First-principles data

| Crystal | System | Functional | Remark | Result |
|---|---|---|---|---|
| C vacancy near the interface of SiO2 on 4H-SiC(1-100) | distance to interface 1: 5.6 Å, within 4H-SiC, site coordination: 4 Si | HSE06 | one site in one model; not converged with the cell's size; an unsure charge correction; this method missed its lab check | E$_{opt}$(-3 → -4) above E$_V$ of 4H-SiC 3.12 eV; relaxation energy after the vertical transition from charge -3 to -4 0.49 eV; E$_{opt}$(-4 → -3) above E$_V$ of 4H-SiC 2.17 eV; relaxation energy after the vertical transition from charge -4 to -3 0.46 eV; mass-weighted structural difference between the equilibrium geometries in charge states -3 and -4 1.2 amu^½ Å |
| an O vacancy near the interface of Al2O3 on 4H-SiC(0001) | 3.1 Å into the amorphous Al2O3 from interface 2, the C face, (000-1), of 4H-SiC against Al2O3, at a site bonded to 3 Al | HSE06 | one site in one model; a nearby site is lower; a lower state of another sort isn't counted; this method missed its lab check | E$_{opt}$(+1 → 0) above E$_V$ of 4H-SiC 2.79 eV; relaxation energy after the vertical transition from charge +1 to 0 1.26 eV; E$_{opt}$(0 → +1) above E$_V$ of 4H-SiC 0.15 eV; relaxation energy after the vertical transition from charge 0 to +1 1.38 eV; mass-weighted structural difference between the equilibrium geometries in charge states +1 and 0 2.5 amu^½ Å |